DFT results

When tetragonal intermetallic Sr2Pd4AlSn3 (P-4m2) is calculated with r2SCAN, the CIE 1976 lightness is 86, the CIELAB a* is -3, the b* is 16 and the CIE 1976 a,b chroma is 16.
We ran r2SCAN on hexagonal intermetallic LaAl3 (P63/mmc) and found that its CIE 1976 lightness is 84, its CIELAB a* is 2, its b* is 1 and its CIE 1976 a,b chroma is 2.
When hexagonal Ca2Ni12P7 (calcium nickel phosphide) (P-6) is calculated with r2SCAN, the CIE 1976 lightness is 76, the CIELAB a* is -1, the b* is 10 and the CIE 1976 a,b chroma is 10.
When VMnFeRu (F-43m) is calculated with r2SCAN, the CIE 1976 lightness is 84, the CIELAB a* is -2, the b* is 0.00 and the CIE 1976 a,b chroma is 2.
We ran r2SCAN on YSc2Al2 (Cmcm) and found that its CIE 1976 lightness is 80, its CIELAB a* is -1, its b* is 4 and its CIE 1976 a,b chroma is 4.
When Rb2Hg7 (P-3m1) is calculated with r2SCAN, the CIE 1976 lightness is 66, the CIELAB a* is -4, the b* is -12 and the CIE 1976 a,b chroma is 12.
When cubic intermetallic ScIrCuAl (F-43m) is calculated with r2SCAN, the CIE 1976 lightness is 68, the CIELAB a* is 10, the b* is -2 and the CIE 1976 a,b chroma is 10.
We ran r2SCAN on tetragonal LaIrP (lanthanum iridium phosphide) (I41md) and found that its CIE 1976 lightness is 74, its CIELAB a* is -3, its b* is 3 and its CIE 1976 a,b chroma is 4.
We ran r2SCAN on monoclinic intermetallic VNi2Ir8 (C2/m) and found that its CIE 1976 lightness is 88, its CIELAB a* is 0.00, its b* is 1 and its CIE 1976 a,b chroma is 1.
We ran r2SCAN on tetragonal intermetallic CaAg2Al2 (I4/mmm) and found that its CIE 1976 lightness is 86, its CIELAB a* is -5, its b* is 11 and its CIE 1976 a,b chroma is 12.
We ran r2SCAN on monoclinic intermetallic YScAu6 (C2/m) and found that its CIE 1976 lightness is 76, its CIELAB a* is 0.00, its b* is 11 and its CIE 1976 a,b chroma is 11.
We ran r2SCAN on LaNbMnGe2 (I-4m2) and found that its CIE 1976 lightness is 75, its CIELAB a* is -2, its b* is 5 and its CIE 1976 a,b chroma is 5.
When tetragonal intermetallic Pd3Bi (I4/mmm) is calculated with r2SCAN, the CIE 1976 lightness is 82, the CIELAB a* is 0.00, the b* is 3 and the CIE 1976 a,b chroma is 3.
When orthorhombic intermetallic Y2ZnGa3 (Pmm2) is calculated with r2SCAN, the CIE 1976 lightness is 73, the CIELAB a* is 2, the b* is -2 and the CIE 1976 a,b chroma is 3.
When Sr4ScTi3O12 (Im-3m) is calculated with r2SCAN, the CIE 1976 lightness is 44, the CIELAB a* is 0.00, the b* is -6 and the CIE 1976 a,b chroma is 6.
When BaMg2Ag2Ga2 (R-3m) is calculated with r2SCAN, the CIE 1976 lightness is 71, the CIELAB a* is 10, the b* is -4 and the CIE 1976 a,b chroma is 10.